Calculated properties

Calculations on Ti2NbW3Al10 [P4mm, tetragonal] with PET-OMAD-S (machine-learned potential) yield a heat of formation of -0.21 eV atom⁻¹.